Relaxed structures from a DFT study of Al substituting for Si at the (101) twin boundary in C54 TiSi2

They can include metastable forms and reference structures, such as a clean host or a free molecule. Learned potentials proposed many of the starting structures, and made any amorphous part.

A periodic cell (AlSi111Ti56), relaxed in r2SCAN with the first 20 atoms held:
168
Lattice="8.228 4.885 0 -8.228 4.885 0 0 0 28.9399" pbc="T T T"
Si 2.457 2.661 0
Ti -3.067 2.868 0
Si -0.41 2.869 0
Si -6.571 5.103 0
Si 1.657 5.103 0
Si -3.704 5.312 0
Ti -1.047 5.31 0
Si 4.524 5.312 0
Ti 7.181 5.31 0
Si 2.457 7.546 0
Ti -3.067 7.753 0
Si -0.41 7.754 0
Ti 1.037 1.695 1.979
Ti -5.151 4.137 1.979
Ti 3.077 4.137 1.979
Ti 1.037 6.58 1.979
Ti 1.037 1.695 26.961
Ti -5.151 4.137 26.961
Ti 3.077 4.137 26.961
Ti 1.037 6.58 26.961
Si 0.29 4.135 2.038
Si -4.404 6.577 2.038
Si 3.824 6.577 2.038
Si 0.29 9.02 2.038
Si -1.759 1.705 2.067
Si -2.355 4.148 2.067
Si 5.873 4.148 2.067
Si -1.759 6.59 2.067
Si -0.305 0.542 4.128
Si -3.808 2.983 4.128
Ti -1.03 2.981 4.129
Si 1.76 2.955 4.094
Si 4.42 2.984 4.128
Si -5.874 5.397 4.094
Ti -3.084 5.424 4.129
Si -0.305 5.427 4.128
Si 2.354 5.397 4.094
Ti 5.144 5.424 4.128
Si 1.76 7.839 4.094
Ti -1.03 7.867 4.129
Si -2.361 1.82 6.202
Si 0.31 1.806 6.196
Si -4.425 4.246 6.195
Ti 1.028 4.246 6.174
Si 3.804 4.247 6.196
Si -1.752 4.263 6.203
Si 6.476 4.263 6.202
Ti -5.141 6.688 6.173
Si -2.362 6.705 6.202
Si 0.311 6.69 6.196
Ti 3.087 6.687 6.175
Ti 1.027 9.13 6.173
Ti -1.026 0.649 8.286
Ti -3.088 3.087 8.286
Si -0.31 3.09 8.27
Si 2.363 3.075 8.259
Ti 5.141 3.09 8.286
Si -6.474 5.516 8.258
Si -3.802 5.529 8.265
Ti -1.027 5.533 8.287
Si 1.749 5.516 8.261
Si 4.424 5.529 8.268
Si -0.311 7.975 8.268
Si 2.362 7.957 8.259
Ti 1.031 1.916 10.328
Ti 3.086 4.35 10.342
Ti -5.141 4.351 10.332
Si 0.303 4.356 10.342
Si -4.416 6.79 10.336
Ti 1.025 6.798 10.338
Si 3.808 6.79 10.339
Si 0.307 9.241 10.336
Si -1.76 1.934 10.367
Si -2.353 4.374 10.363
Si 5.875 4.375 10.367
Si -1.764 6.819 10.364
Si -0.284 0.771 12.424
Si -3.821 3.19 12.432
Si 1.755 3.187 12.399
Si 4.417 3.176 12.436
Si -5.873 5.627 12.39
Si 2.347 5.625 12.403
Ti -1.008 8.109 12.447
Si 1.765 8.069 12.402
Ti -1.039 3.196 12.48
Ti -3.089 5.612 12.459
Ti 5.151 5.633 12.489
Si -0.327 5.656 12.454
Si 0.389 2.029 14.47
Ti 3.017 2.017 14.47
Si -2.447 2.218 14.47
Ti -7.166 4.478 14.47
Si -4.512 4.476 14.47
Ti 1.045 4.466 14.47
Si 3.691 4.454 14.47
Si -1.679 4.655 14.47
Si 6.63 4.702 14.47
Si 0.402 6.921 14.47
Ti 3.071 6.905 14.47
Al -2.462 7.17 14.47
Si -0.284 0.771 16.516
Si -3.821 3.19 16.508
Ti -1.038 3.197 16.46
Si 1.755 3.188 16.541
Si 4.417 3.176 16.504
Si -5.872 5.628 16.55
Ti -3.089 5.613 16.481
Si 2.348 5.626 16.538
Ti 5.151 5.634 16.451
Si -0.328 5.656 16.486
Ti -1.008 8.109 16.493
Si 1.764 8.07 16.538
Si -1.76 1.933 18.572
Ti 1.032 1.917 18.612
Ti -5.14 4.352 18.607
Si -2.353 4.373 18.577
Si 0.304 4.357 18.597
Ti 3.086 4.351 18.598
Si 5.875 4.375 18.572
Si -4.417 6.791 18.603
Si -1.764 6.819 18.575
Ti 1.025 6.799 18.602
Si 3.807 6.791 18.601
Si 0.308 9.242 18.603
Ti -1.026 0.649 20.654
Ti -3.087 3.087 20.654
Si -0.31 3.09 20.67
Si 2.363 3.076 20.68
Ti 5.141 3.09 20.654
Si -6.474 5.517 20.682
Si -3.802 5.529 20.675
Ti -1.027 5.533 20.653
Si 1.749 5.517 20.679
Si 4.424 5.529 20.671
Si -0.311 7.975 20.672
Si 2.362 7.958 20.681
Si -2.362 1.82 22.737
Si 0.311 1.806 22.744
Si -4.425 4.247 22.745
Si 3.804 4.247 22.744
Si -1.751 4.263 22.737
Si 6.477 4.263 22.737
Si -2.362 6.705 22.738
Si 0.311 6.691 22.744
Ti 1.028 4.247 22.766
Ti -5.141 6.688 22.767
Ti 3.087 6.687 22.765
Ti 1.027 9.131 22.767
Si -0.306 0.542 24.812
Si -3.808 2.983 24.812
Ti -1.03 2.981 24.811
Si 1.76 2.955 24.846
Si 4.42 2.984 24.813
Si -5.874 5.398 24.847
Ti -3.084 5.424 24.811
Si -0.305 5.426 24.812
Si 2.354 5.398 24.847
Ti 5.144 5.423 24.811
Si 1.76 7.84 24.846
Ti -1.03 7.866 24.811
Si -1.758 1.705 26.873
Si -2.356 4.148 26.873
Si 0.29 4.135 26.902
Si 5.872 4.148 26.873
Si -4.404 6.578 26.902
Si -1.758 6.59 26.873
Si 3.824 6.578 26.902
Si 0.29 9.021 26.902

A periodic cell (AlSi111Ti56), relaxed in r2SCAN with the first 20 atoms held:
168
Lattice="8.228 4.885 0 -8.228 4.885 0 0 0 28.9399" pbc="T T T"
Si 2.457 2.661 0
Ti -3.067 2.868 0
Si -0.41 2.869 0
Si -6.571 5.103 0
Si 1.657 5.103 0
Si -3.704 5.312 0
Ti -1.047 5.31 0
Si 4.524 5.312 0
Ti 7.181 5.31 0
Si 2.457 7.546 0
Ti -3.067 7.753 0
Si -0.41 7.754 0
Ti 1.037 1.695 1.979
Ti -5.151 4.137 1.979
Ti 3.077 4.137 1.979
Ti 1.037 6.58 1.979
Ti 1.037 1.695 26.961
Ti -5.151 4.137 26.961
Ti 3.077 4.137 26.961
Ti 1.037 6.58 26.961
Si 0.29 4.135 2.038
Si -4.404 6.577 2.038
Si 3.824 6.577 2.038
Si 0.289 9.02 2.039
Si -1.759 1.705 2.067
Si -2.356 4.148 2.067
Si 5.873 4.148 2.067
Si -1.759 6.591 2.067
Si -0.306 0.541 4.129
Si -3.809 2.984 4.128
Ti -1.031 2.981 4.13
Si 1.759 2.953 4.092
Si 4.419 2.984 4.128
Si -5.875 5.396 4.094
Ti -3.085 5.424 4.129
Si -0.308 5.427 4.128
Si 2.353 5.396 4.093
Ti 5.143 5.424 4.13
Si 1.759 7.838 4.094
Ti -1.031 7.866 4.13
Si -2.364 1.822 6.206
Si 0.31 1.802 6.197
Si -4.426 4.247 6.198
Ti 1.026 4.242 6.169
Si 3.801 4.246 6.195
Si -1.753 4.265 6.204
Si 6.474 4.263 6.204
Ti -5.142 6.686 6.174
Si -2.366 6.706 6.204
Si 0.309 6.688 6.197
Ti 3.086 6.687 6.171
Ti 1.025 9.128 6.173
Ti -1.032 0.647 8.287
Ti -3.086 3.093 8.294
Si -0.315 3.089 8.27
Si 2.36 3.067 8.258
Ti 5.139 3.089 8.292
Si -6.478 5.511 8.26
Si -3.809 5.532 8.274
Ti -1.039 5.535 8.291
Si 1.747 5.507 8.251
Si 4.423 5.532 8.266
Si -0.316 7.973 8.271
Si 2.362 7.955 8.258
Ti 1.027 1.904 10.333
Si 0.311 4.34 10.323
Ti -5.153 4.353 10.341
Ti 3.08 4.354 10.331
Si -4.424 6.796 10.344
Ti 1.044 6.803 10.308
Si 3.806 6.794 10.337
Si 0.292 9.236 10.34
Si -1.764 1.93 10.365
Si -2.343 4.384 10.399
Si 5.865 4.375 10.374
Si -1.744 6.813 10.406
Si -0.289 0.761 12.434
Si -3.847 3.19 12.434
Si 1.701 3.211 12.399
Si 4.386 3.206 12.431
Si -5.892 5.628 12.405
Al -0.321 5.647 12.407
Si 2.362 5.627 12.402
Si 1.702 8.048 12.411
Ti -1.067 3.148 12.488
Ti -3.146 5.636 12.494
Ti 5.148 5.638 12.488
Ti -1.067 8.141 12.507
Si -1.646 4.666 14.443
Si 0.401 2.021 14.479
Ti 3.059 2.025 14.469
Si -2.474 2.229 14.479
Ti -7.188 4.471 14.48
Si -4.54 4.459 14.472
Ti 1.051 4.457 14.506
Si 3.698 4.465 14.471
Si 6.561 4.689 14.492
Si 0.394 6.915 14.489
Ti 3.058 6.905 14.478
Si -2.427 7.103 14.454
Ti -3.069 5.638 16.439
Si -0.292 0.76 16.521
Si -3.828 3.2 16.511
Ti -1.037 3.201 16.456
Si 4.411 3.197 16.501
Si -5.87 5.628 16.542
Si -0.287 5.643 16.524
Si 2.353 5.63 16.55
Ti 5.146 5.64 16.463
Ti -1.037 8.084 16.462
Si 1.755 8.07 16.546
Si 1.763 3.183 16.552
Si -1.759 1.94 18.571
Ti 1.032 1.911 18.61
Ti -5.143 4.355 18.608
Si -2.354 4.382 18.568
Si 0.309 4.352 18.609
Ti 3.09 4.353 18.608
Si 5.877 4.379 18.572
Si -4.416 6.793 18.601
Si -1.757 6.821 18.572
Ti 1.031 6.798 18.612
Si 3.809 6.795 18.606
Si 0.308 9.238 18.607
Ti -1.027 0.648 20.652
Ti -3.086 3.092 20.651
Si -0.31 3.089 20.674
Si 2.363 3.071 20.682
Ti 5.142 3.09 20.651
Si -6.475 5.514 20.683
Si -3.802 5.532 20.672
Ti -1.027 5.533 20.652
Si 1.753 5.514 20.684
Si 4.426 5.532 20.674
Si -0.311 7.974 20.675
Si 2.363 7.957 20.683
Si -2.361 1.821 22.736
Si 0.312 1.805 22.745
Si -4.424 4.247 22.744
Si 3.804 4.247 22.745
Si -1.751 4.264 22.737
Si 6.477 4.264 22.737
Si -2.361 6.706 22.737
Si 0.312 6.69 22.745
Ti 1.028 4.245 22.768
Ti -5.14 6.688 22.768
Ti 3.088 6.688 22.768
Ti 1.028 9.13 22.768
Si -0.306 0.541 24.812
Si -3.808 2.984 24.812
Ti -1.029 2.981 24.811
Si 1.76 2.955 24.847
Si 4.42 2.984 24.813
Si -5.874 5.397 24.847
Ti -3.084 5.424 24.81
Si -0.306 5.426 24.812
Si 2.354 5.397 24.847
Ti 5.144 5.424 24.81
Si 1.76 7.84 24.847
Ti -1.029 7.866 24.811
Si -1.758 1.705 26.873
Si -2.356 4.148 26.872
Si 0.29 4.135 26.902
Si 5.872 4.148 26.873
Si -4.404 6.578 26.902
Si -1.758 6.59 26.873
Si 3.824 6.578 26.902
Si 0.29 9.021 26.902

A periodic cell (AlSi111Ti56), relaxed in r2SCAN with the first 20 atoms held:
168
Lattice="8.228 4.885 0 -8.228 4.885 0 0 0 28.9399" pbc="T T T"
Si 2.457 2.661 0
Ti -3.067 2.868 0
Si -0.41 2.869 0
Si -6.571 5.103 0
Si 1.657 5.103 0
Si -3.704 5.312 0
Ti -1.047 5.31 0
Si 4.524 5.312 0
Ti 7.181 5.31 0
Si 2.457 7.546 0
Ti -3.067 7.753 0
Si -0.41 7.754 0
Ti 1.037 1.695 1.979
Ti -5.151 4.137 1.979
Ti 3.077 4.137 1.979
Ti 1.037 6.58 1.979
Ti 1.037 1.695 26.961
Ti -5.151 4.137 26.961
Ti 3.077 4.137 26.961
Ti 1.037 6.58 26.961
Si 0.29 4.135 2.038
Si -4.404 6.577 2.038
Si 3.824 6.577 2.038
Si 0.29 9.02 2.038
Si -1.759 1.705 2.067
Si -2.355 4.147 2.067
Si 5.873 4.148 2.067
Si -1.759 6.59 2.067
Si -0.306 0.54 4.128
Si -3.809 2.983 4.128
Ti -1.029 2.981 4.128
Si 1.761 2.953 4.093
Si 4.42 2.983 4.127
Si -5.875 5.396 4.093
Ti -3.084 5.423 4.128
Si -0.306 5.426 4.127
Si 2.353 5.396 4.093
Ti 5.143 5.423 4.128
Si 1.76 7.838 4.093
Ti -1.029 7.865 4.128
Si -2.362 1.819 6.201
Si 0.312 1.803 6.195
Si -4.425 4.246 6.195
Ti 1.027 4.243 6.172
Si 3.802 4.245 6.194
Si -1.753 4.261 6.202
Si 6.475 4.261 6.201
Ti -5.141 6.686 6.172
Si -2.361 6.704 6.202
Si 0.311 6.688 6.195
Ti 3.087 6.687 6.173
Ti 1.027 9.129 6.172
Ti -1.027 0.643 8.284
Ti -3.088 3.088 8.285
Si -0.311 3.086 8.266
Si 2.363 3.069 8.258
Ti 5.14 3.087 8.286
Si -6.475 5.513 8.258
Si -3.805 5.53 8.269
Ti -1.027 5.53 8.286
Si 1.752 5.511 8.257
Si 4.425 5.529 8.265
Si -0.312 7.97 8.265
Si 2.362 7.956 8.26
Ti 1.036 1.911 10.331
Si 0.306 4.348 10.336
Ti -5.147 4.356 10.339
Ti 3.082 4.35 10.334
Si -4.418 6.792 10.34
Ti 1.031 6.795 10.327
Si 3.808 6.793 10.334
Si 0.306 9.236 10.336
Si -1.757 1.928 10.357
Si -2.355 4.376 10.368
Si 5.87 4.374 10.365
Si -1.762 6.818 10.364
Si -0.298 0.741 12.408
Si -3.825 3.196 12.428
Ti -1.055 3.203 12.444
Si 1.742 3.18 12.425
Si 4.408 3.198 12.43
Si -5.893 5.632 12.428
Si -0.279 5.641 12.424
Si 2.363 5.625 12.396
Si 1.754 8.066 12.392
Ti -3.073 5.634 12.492
Ti 5.16 5.639 12.486
Ti -1.04 8.072 12.475
Al 0.416 2.029 14.47
Ti 3.127 2.022 14.47
Si -2.437 2.237 14.47
Ti -7.176 4.416 14.47
Si -4.527 4.454 14.47
Ti 1.072 4.519 14.47
Si 3.721 4.467 14.47
Si -1.609 4.653 14.47
Si 6.619 4.69 14.47
Si 0.4 6.907 14.47
Ti 3.067 6.905 14.47
Si -2.427 7.109 14.47
Ti -3.073 5.634 16.448
Si -0.299 0.74 16.531
Si -3.825 3.196 16.511
Ti -1.055 3.203 16.495
Si 1.742 3.18 16.514
Si 4.408 3.198 16.509
Si -5.893 5.632 16.512
Si -0.279 5.641 16.515
Si 2.363 5.625 16.543
Ti 5.159 5.639 16.454
Ti -1.039 8.072 16.465
Si 1.754 8.066 16.548
Si -1.757 1.927 18.582
Ti 1.036 1.912 18.608
Si 0.306 4.349 18.603
Ti -5.147 4.356 18.601
Si -2.356 4.375 18.572
Ti 3.082 4.351 18.606
Si 5.87 4.373 18.575
Si -4.418 6.793 18.6
Si -1.762 6.817 18.575
Ti 1.031 6.796 18.612
Si 3.808 6.794 18.606
Si 0.307 9.236 18.604
Ti -1.027 0.643 20.656
Ti -3.088 3.088 20.655
Si -0.311 3.086 20.674
Si 2.363 3.069 20.682
Ti 5.14 3.087 20.653
Si -6.476 5.514 20.682
Si -3.805 5.529 20.671
Ti -1.027 5.53 20.654
Si 1.752 5.512 20.683
Si 4.425 5.528 20.674
Si -0.312 7.97 20.675
Si 2.362 7.957 20.68
Si -2.362 1.819 22.738
Si 0.312 1.803 22.745
Si -4.425 4.246 22.745
Si 3.802 4.246 22.746
Si -1.752 4.261 22.738
Si 6.476 4.261 22.739
Si -2.362 6.704 22.738
Si 0.311 6.689 22.745
Ti 1.027 4.244 22.768
Ti -5.141 6.686 22.768
Ti 3.087 6.687 22.767
Ti 1.027 9.129 22.767
Si -0.306 0.54 24.812
Si -3.808 2.983 24.812
Ti -1.029 2.98 24.811
Si 1.76 2.954 24.847
Si 4.42 2.983 24.813
Si -5.875 5.397 24.847
Ti -3.085 5.423 24.812
Si -0.306 5.425 24.813
Si 2.353 5.397 24.847
Ti 5.143 5.423 24.812
Si 1.76 7.839 24.847
Ti -1.029 7.865 24.812
Si -1.759 1.705 26.873
Si -2.355 4.147 26.873
Si 0.29 4.135 26.903
Si 5.873 4.147 26.873
Si -4.404 6.577 26.902
Si -1.759 6.59 26.873
Si 3.824 6.578 26.902
Si 0.29 9.02 26.902

A periodic cell (AlSi111Ti56), relaxed in r2SCAN with the first 20 atoms held:
168
Lattice="8.228 4.885 0 -8.228 4.885 0 0 0 28.9399" pbc="T T T"
Si 2.457 2.661 0
Ti -3.067 2.868 0
Si -0.41 2.869 0
Si -6.571 5.103 0
Si 1.657 5.103 0
Si -3.704 5.312 0
Ti -1.047 5.31 0
Si 4.524 5.312 0
Ti 7.181 5.31 0
Si 2.457 7.546 0
Ti -3.067 7.753 0
Si -0.41 7.754 0
Ti 1.037 1.695 1.979
Ti -5.151 4.137 1.979
Ti 3.077 4.137 1.979
Ti 1.037 6.58 1.979
Ti 1.037 1.695 26.961
Ti -5.151 4.137 26.961
Ti 3.077 4.137 26.961
Ti 1.037 6.58 26.961
Si 0.29 4.135 2.038
Si -4.404 6.577 2.038
Si 3.823 6.577 2.038
Si 0.29 9.02 2.038
Si -1.759 1.705 2.067
Si -2.355 4.148 2.067
Si 5.873 4.147 2.067
Si -1.759 6.59 2.067
Si -0.306 0.541 4.128
Si -3.807 2.983 4.127
Ti -1.029 2.981 4.129
Si 1.761 2.952 4.093
Si 4.42 2.983 4.128
Si -5.874 5.394 4.092
Ti -3.084 5.423 4.129
Si -0.305 5.427 4.128
Si 2.354 5.394 4.092
Ti 5.144 5.423 4.13
Si 1.761 7.837 4.093
Ti -1.029 7.866 4.129
Si -2.36 1.82 6.202
Si 0.312 1.803 6.196
Si -4.425 4.243 6.194
Ti 1.027 4.243 6.171
Si 3.803 4.242 6.196
Si -1.752 4.264 6.202
Si 6.479 4.263 6.205
Ti -5.14 6.684 6.169
Si -2.363 6.707 6.203
Si 0.311 6.688 6.198
Ti 3.089 6.682 6.167
Ti 1.026 9.128 6.169
Si 2.359 7.942 8.245
Ti -1.022 0.646 8.292
Ti -3.09 3.086 8.286
Si -0.311 3.09 8.267
Si 2.366 3.064 8.259
Ti 5.141 3.086 8.293
Si -6.471 5.506 8.255
Si -3.802 5.529 8.269
Ti -1.025 5.534 8.285
Si 1.755 5.505 8.257
Si 4.427 5.525 8.267
Si -0.31 7.976 8.277
Ti 1.013 1.93 10.312
Ti -5.126 4.311 10.289
Ti 3.089 4.347 10.332
Si 0.308 4.358 10.338
Ti 1.03 6.79 10.33
Si 3.808 6.775 10.337
Si -1.761 1.932 10.372
Si -2.349 4.375 10.364
Si 5.876 4.373 10.373
Si -4.44 6.765 10.358
Si -1.761 6.82 10.369
Si 0.347 9.244 10.356
Si -0.307 0.753 12.43
Si -3.842 3.216 12.425
Si 1.746 3.203 12.404
Si 4.384 3.176 12.442
Al -5.847 5.634 12.396
Si -0.283 5.639 12.432
Si 2.358 5.628 12.403
Si 1.746 8.055 12.402
Ti -1.045 3.198 12.487
Ti -3.022 5.636 12.491
Ti 5.149 5.637 12.486
Ti -1.045 8.075 12.488
Si 0.442 2.01 14.444
Ti 3.083 2.055 14.521
Si -2.456 2.227 14.47
Ti -7.202 4.443 14.494
Si -4.543 4.49 14.454
Ti 1.044 4.468 14.481
Si 3.706 4.476 14.479
Si -1.657 4.666 14.481
Si 6.564 4.667 14.476
Si 0.411 6.899 14.473
Ti 3.069 6.912 14.477
Si -2.456 7.121 14.482
Si -0.29 0.76 16.505
Si -3.827 3.207 16.507
Ti -1.037 3.196 16.458
Si 1.754 3.186 16.549
Si 4.399 3.209 16.529
Ti -3.084 5.645 16.46
Si -0.293 5.641 16.516
Si 2.356 5.629 16.546
Ti 5.152 5.647 16.461
Ti -1.035 8.083 16.465
Si 1.76 8.067 16.549
Si -5.874 5.625 16.552
Si -1.76 1.941 18.574
Ti 1.025 1.913 18.612
Ti -5.144 4.355 18.613
Si -2.357 4.382 18.572
Si 0.303 4.353 18.607
Ti 3.082 4.358 18.614
Si 5.873 4.384 18.576
Si -4.424 6.798 18.611
Si -1.763 6.825 18.575
Ti 1.027 6.797 18.612
Si 3.808 6.798 18.604
Si 0.303 9.238 18.605
Ti -1.028 0.65 20.654
Ti -3.088 3.092 20.654
Si -0.313 3.09 20.676
Si 2.36 3.072 20.685
Ti 5.14 3.092 20.655
Si -6.477 5.514 20.684
Si -3.804 5.533 20.676
Ti -1.029 5.534 20.654
Si 1.751 5.515 20.684
Si 4.423 5.534 20.675
Si -0.312 7.975 20.674
Si 2.36 7.957 20.685
Si -2.363 1.822 22.738
Si 0.31 1.806 22.746
Si -4.426 4.248 22.746
Si 3.802 4.248 22.746
Si -1.754 4.264 22.738
Si 6.474 4.265 22.738
Si -2.362 6.707 22.739
Si 0.31 6.691 22.746
Ti 1.026 4.246 22.769
Ti -5.142 6.689 22.769
Ti 3.086 6.689 22.769
Ti 1.026 9.131 22.769
Si -0.306 0.542 24.814
Si -3.809 2.984 24.813
Ti -1.03 2.982 24.812
Si 1.76 2.955 24.848
Si 4.42 2.985 24.813
Si -5.875 5.398 24.848
Ti -3.085 5.424 24.812
Si -0.307 5.427 24.813
Si 2.353 5.398 24.848
Ti 5.143 5.424 24.812
Si 1.76 7.84 24.848
Ti -1.03 7.867 24.812
Si -1.759 1.706 26.873
Si -2.355 4.148 26.873
Si 0.29 4.136 26.903
Si 5.873 4.148 26.873
Si -4.404 6.578 26.903
Si -1.759 6.591 26.873
Si 3.824 6.578 26.903
Si 0.29 9.021 26.902

A slab (AlSi111Ti56, net moment 0.8 μB), relaxed in r2SCAN with the first 20 atoms held:
168
Lattice="8.228 4.885 0 -8.228 4.885 0 0 0 39.89" pbc="T T F"
Ti 1.039 1.684 16.907
Ti -5.15 4.126 16.907
Ti 3.078 4.126 16.907
Ti 1.039 6.569 16.907
Si 2.454 2.659 18.899
Ti -3.07 2.854 18.903
Si -0.406 2.855 18.904
Si -6.565 5.101 18.899
Si 1.663 5.101 18.899
Si -3.705 5.297 18.904
Ti -1.041 5.296 18.903
Si 4.523 5.297 18.904
Ti 7.187 5.296 18.903
Si 2.454 7.544 18.899
Ti -3.07 7.739 18.903
Si -0.406 7.74 18.904
Ti 1.041 1.681 20.889
Ti -5.151 4.123 20.889
Ti 3.077 4.123 20.889
Ti 1.041 6.566 20.889
Si 1.535 3.139 6.354
Si -3.587 3.261 6.381
Si -5.61 5.852 6.444
Si 1.378 8.614 6.447
Si -0.475 0.764 6.52
Ti -1.056 3.182 6.485
Si 4.45 3.211 6.492
Ti 5.183 5.648 6.527
Ti -3.049 5.659 6.499
Ti -1.137 8.082 6.506
Si -0.471 5.65 6.57
Si 2.788 6.591 6.587
Ti 3.065 4.389 8.393
Ti 1.035 1.869 8.507
Ti -5.154 4.319 8.468
Si -2.343 4.337 8.542
Si 0.346 4.342 8.482
Si -4.417 6.806 8.55
Ti 1.013 6.822 8.471
Si -1.75 1.907 8.563
Si 5.852 4.337 8.569
Si -1.793 6.78 8.57
Si 0.235 9.23 8.594
Si 3.916 6.777 8.693
Ti -1.031 0.628 10.637
Ti -3.078 3.066 10.629
Si -0.279 3.076 10.615
Si 2.376 3.11 10.574
Ti 5.145 3.06 10.64
Si -6.47 5.531 10.617
Si -3.818 5.504 10.629
Ti -1.031 5.507 10.622
Si 1.74 5.545 10.587
Si 2.354 7.979 10.613
Si 4.414 5.486 10.683
Si -0.309 7.946 10.651
Si -2.358 1.799 12.707
Si 0.309 1.799 12.692
Si -4.423 4.237 12.703
Si -1.74 4.242 12.701
Ti 1.035 4.24 12.694
Si 3.793 4.232 12.72
Si 6.478 4.237 12.706
Ti -5.142 6.684 12.693
Si -2.364 6.677 12.705
Si 0.315 6.677 12.7
Ti 3.081 6.678 12.7
Ti 1.028 9.123 12.704
Si -0.3 0.524 14.766
Si 1.759 2.946 14.788
Si -3.807 2.964 14.767
Ti -1.028 2.963 14.773
Si 4.422 2.961 14.772
Si -5.87 5.39 14.787
Ti -3.081 5.402 14.774
Si -0.303 5.407 14.767
Si 2.354 5.39 14.793
Ti 5.146 5.404 14.774
Ti -1.028 7.848 14.773
Si 1.76 7.832 14.791
Si -1.756 1.69 16.836
Si -2.354 4.132 16.837
Si 5.875 4.133 16.837
Si -1.757 6.575 16.836
Si 0.292 4.123 16.863
Si -4.404 6.565 16.864
Si 3.824 6.566 16.862
Si 0.292 9.009 16.862
Si 0.291 4.122 20.943
Si -4.401 6.564 20.943
Si 3.827 6.564 20.943
Si 0.291 9.007 20.943
Si -1.756 1.69 20.973
Si -2.354 4.132 20.973
Si 5.874 4.132 20.972
Si -1.756 6.575 20.972
Si -0.304 0.525 23.038
Si 1.761 2.94 23.004
Si -3.806 2.968 23.038
Ti -1.03 2.965 23.038
Si 4.423 2.968 23.038
Si -5.871 5.383 23.004
Ti -3.081 5.408 23.038
Si -0.305 5.41 23.038
Si 2.357 5.382 23.004
Ti 5.147 5.408 23.038
Si 1.761 7.825 23.004
Ti -1.03 7.85 23.038
Si -2.361 1.804 25.116
Si 0.312 1.788 25.107
Si -4.42 4.23 25.108
Si -1.749 4.248 25.117
Ti 1.033 4.229 25.085
Si 3.807 4.23 25.108
Si 6.479 4.247 25.115
Ti -5.141 6.672 25.085
Si -2.362 6.69 25.117
Si 0.312 6.672 25.107
Ti 3.087 6.67 25.085
Ti 1.032 9.113 25.085
Ti -1.027 0.632 27.201
Ti -3.085 3.076 27.202
Si -0.311 3.072 27.178
Si 2.37 3.06 27.173
Ti 5.146 3.075 27.207
Si -6.474 5.5 27.167
Si -3.803 5.516 27.185
Ti -1.03 5.519 27.206
Si 1.75 5.5 27.171
Si 4.429 5.513 27.181
Si 2.366 7.941 27.169
Si -0.314 7.955 27.175
Ti 1.034 1.892 29.239
Ti -5.146 4.334 29.245
Si 0.297 4.331 29.247
Ti 1.035 6.773 29.25
Si 3.814 6.774 29.245
Si 0.303 9.21 29.232
Si -1.755 1.929 29.283
Ti 3.09 4.329 29.258
Si -2.371 4.377 29.299
Si 5.865 4.372 29.3
Si -4.396 6.773 29.267
Si -1.744 6.819 29.305
Si -0.254 0.749 31.266
Si -3.836 3.187 31.31
Si 1.763 3.158 31.315
Si -5.889 5.601 31.314
Si -0.305 5.628 31.317
Si 2.352 5.596 31.326
Si 1.784 8.039 31.315
Ti -1.028 3.178 31.399
Si 4.401 3.174 31.356
Ti -3.086 5.627 31.442
Ti 5.128 5.63 31.418
Ti -0.994 8.1 31.414
Si 0.427 6.864 33.336
Si 0.393 2.012 33.368
Ti 2.964 2.003 33.391
Si -2.617 2.41 33.409
Ti -7.182 4.433 33.368
Ti 1.091 4.432 33.382
Si 3.733 4.415 33.449
Si -4.566 4.468 33.355
Si -1.49 4.747 33.403
Si 6.751 5.044 33.368
Ti 3.042 6.879 33.381
Al -2.572 7.373 33.54
